First-principles data

compound & space group & case & functional & remark & result \\
\hline
LaTa2Fe3 & P4/mmm & (110) surface, 4.3 Å film & DFT (PBEsol) & - & DOS near EF (about ±0.2 eV) 1.109 states/eV per atom; electron spin polarization in an energy window around EF -29.29 %; largest single-site spin moment (m_max) 1.593 Bohr magnetons \\
In3PAsSb & P-4m2 & Mg_{In} defect (next to 2 As and 2 P), 1 in 12 & SCAN+rVV10 & - & calculated energy gap between occupied and unoccupied states 0.000 eV \\
TaMg2N3 & C2/m & (010)-oriented surface, 9.2 Å film & DFT (PBEsol) & - & E_surf 3.1 J/m2 \\
In2AgMnTe4 & I-42m & Hg_{In} defect, 1 in 8 & DFT (PBEsol) & - & DOS near EF (about ±0.4 eV) 0.294 states/eV per atom; electron spin polarization in an energy window around EF -67.36 %; total magnetization of the cell 17.33 Bohr magnetons; largest single-site spin moment (m_max) 3.982 Bohr magnetons \\
Hf2Mo2C3 & C2/m & - & r2SCAN meta-GGA & - & calculated band gap 0.0 eV \\
Al3In4As6Sb & Cm & Va_{As}^× defect (site 2 of 6), 42-atom cell, from the pure elements & r²SCAN+rVV10 & doubtful: it includes the strain energy of another functional's geometry & formation energy E_f 3.1 eV \\
Pt4S3Se5 & Cm & sheet, 2 layers & HSE06+D3 & - & nearest-neighbor distance averaged over all atoms 2.429 angstrom; thickness between the outermost atoms 8.084 angstrom; average spacing between neighboring layers 5.363 angstrom \\
Mn2Ge & P63/mmc & (10-10)-oriented surface, 10.7 Å film & DFT (PBEsol) & - & magnetic moment 1.5 μB/atom \\
Cu2CaS2 & P-3m1 & (11-20)-oriented surface, 11.5 Å film & HSE06 hybrid DFT & - & calculated smallest direct gap 2.260 eV \\
Rh4TiMg3 & P4/mmm & - & HSE12s & - & DOS near EF (about ±0.4 eV) 0.311 states/eV per atom \\
NbW7 & R-3m & - & HSE06 hybrid DFT & - & DOS near EF (about ±0.4 eV) 0.306 states/eV per atom \\
Bi3AsSe3 & P21/m & (010)-oriented surface, 6.3 Å film & r2SCAN meta-GGA & - & E_vac − E_VBM 4.8 eV \\
perovskite SrIrO3 & Pnma & - & DFT-LDA & - & DOS near EF (about ±0.4 eV) 0.634 states/eV per atom \\
Mn3V6Ti2Zr & Immm & - & MACE-MPA-0 (machine-learned potential) & - & aggregate shear-wave velocity VS 2.641 km s⁻¹; ΘD (elastic) 369.5 K \\
Al3Ga2P4As & Imm2 & (010)-oriented surface, 3.9 Å film & rSCAN & - & E_vac − E_CBM 3.7 eV \\
PtCs2F4BrCl & I4mm & - & DFT (PBEsol) & - & electron effective mass m* 0.60 m_e \\